Computed values

1. aqueous conversion of [Nb(O2)3(H2O)]⁻ (roughly capped octahedral, singlet, ligand bound by 6 O) to [Nb(O2)3(H2O)2]⁻ (dodecahedral, singlet, ligand bound by 6 O), balanced by liquid water; ligand, in any protonation state: peroxide: r²SCAN-D4/SMD//B3LYP-D4 with no outer waters (remark: not checked against measurements) standard Gibbs energy change (ΔG°, 25 °C) 7.3 kJ/mol
2. the aqueous conversion of [VCl(OH)2(H2O)3] (octahedral, triplet) to [VCl(OH)2(H2O)2] (trigonal bipyramidal, triplet), balanced by liquid water: LC-ωPBE-D3(BJ)/SMD//B3LYP-D4 with no outer waters (remark: not checked against measurements) standard Gibbs energy change (ΔG°, 25 °C) 2.6 kJ/mol
3. aqueous conversion of [Ni(OH)3(H2O)3]⁻ (distorted octahedral, triplet) to [Ni(OH)3(H2O)]⁻ (tetrahedral, triplet), water in the balanced reaction taken as liquid: r²SCAN-D4/SMD//B3LYP-D4 with no outer waters (remark: not checked against measurements) standard Gibbs energy change (ΔG°, 25 °C) 0.9 kJ/mol
4. aqueous conversion of [Ca(C2H4NO2)(H2O)5]⁺ (pentagonal bipyramidal, singlet, ligand bound by 2 carboxyl O) to [Ca(C2H4NO2)(H2O)6]⁺ (capped trigonal prismatic, singlet, ligand bound by 1 carboxyl O), balanced by liquid water; ligand, in any protonation state: glycinate: ωB97M-V/SMD//B3LYP-D4 with 12 explicit outer waters and a learned potential's vibrations (remark: not checked against measurements; unsure by about 10 kJ/mol) standard Gibbs energy change (ΔG°, 25 °C) 7.0 kJ/mol
5. aqueous conversion of [Ta(H3SiO4)2(OH)3(H2O)] (distorted octahedral, singlet, ligand bound by 2 O, protonated at O ×6) to [TaO(H3SiO4)2(OH)(H2O)2] (octahedral, singlet, ligand bound by 2 O, protonated at O ×6), balanced by liquid water; ligand, in any protonation state: silicate: LC-ωPBE-D3(BJ)/SMD//B3LYP-D4 with no outer waters (remark: not checked against measurements) standard Gibbs energy change (ΔG°, 25 °C) 14.6 kJ/mol
6. aqueous conversion of [Fe(NO3)3(H2O)2] (pentagonal bipyramidal, sextet, ligand bound by 5 O) to [Fe(NO3)3(H2O)2] (dodecahedral, sextet, ligand bound by 6 O), ligand, in any protonation state: nitrate: ωB97M-V/SMD//B3LYP-D4 with no outer waters (remark: not checked against measurements) standard Gibbs energy change (ΔG°, 25 °C) 2.0 kJ/mol
7. the aqueous conversion of [CoCl3(OH)(H2O)2]⁻ (octahedral, singlet) to [CoCl3(OH)]⁻ (tetrahedral, quintet), balanced by liquid water: LC-ωPBE-D3(BJ)/SMD//B3LYP-D4 with no outer waters (remark: not checked against measurements; a closed shell was kept, though an open one is lower) standard Gibbs energy change (ΔG°, 25 °C) -57.0 kJ/mol
8. aqueous conversion of [Zr(SO3)(OH)2(H2O)4] (dodecahedral, singlet, ligand bound by 2 O) to [Zr(SO3)(OH)2(H2O)3] (pentagonal bipyramidal, singlet, ligand bound by 2 O), balanced by liquid water; ligand, in any protonation state: sulfite: ωB97M-V/SMD//B3LYP-D4 with 12 explicit outer waters and a learned potential's vibrations (remark: not checked against measurements; unsure by about 10 kJ/mol) standard Gibbs energy change (ΔG°, 25 °C) 8.0 kJ/mol
9. the aqueous conversion of [Cu(C2H4NO2)2(H2O)] (square pyramidal, doublet, ligand bound by 2 amine N and 2 carboxyl O) to [Cu(C2H4NO2)2] (square planar, doublet, ligand bound by 2 amine N and 2 carboxyl O), balanced by liquid water; ligand, in any protonation state: glycinate: ωB97M-V/SMD//B3LYP-D4 with no outer waters (remark: not checked against measurements) standard Gibbs energy change (ΔG°, 25 °C) 1.9 kJ/mol
10. aqueous conversion of [Sb(C6H4O2)(OH)(H2O)] (seesaw, singlet, ligand bound by 2 phenolic O) to [Sb(C6H4O2)(OH)] (trigonal pyramidal, singlet, ligand bound by 2 phenolic O), balanced by liquid water; ligand, in any protonation state: catecholate: r²SCAN-D4/SMD//B3LYP-D4 with no outer waters (remark: not checked against measurements) standard Gibbs energy change (ΔG°, 25 °C) -0.7 kJ/mol
11. the aqueous conversion of [Ni(CH3S)(H2O)5]⁺ (octahedral, triplet, ligand bound by 1 thiol S) to [Ni(CH3S)(H2O)4]⁺ (trigonal bipyramidal, triplet, ligand bound by 1 thiol S), balanced by liquid water; ligand, in any protonation state: methanethiolate: PBE0-D3(BJ)/SMD//B3LYP-D4 with no outer waters (remark: not checked against measurements) standard Gibbs energy change (ΔG°, 25 °C) 8.7 kJ/mol
12. the aqueous conversion of [Zn(C8H4O4)(H2O)5] (octahedral, singlet, ligand bound by 1 carboxyl O) to [Zn(C8H4O4)(H2O)4] (trigonal bipyramidal, singlet, ligand bound by 1 carboxyl O), balanced by liquid water; ligand, in any protonation state: phthalate: r²SCAN-D4/SMD//B3LYP-D4 with no outer waters (remark: not checked against measurements) standard Gibbs energy change (ΔG°, 25 °C) 13.9 kJ/mol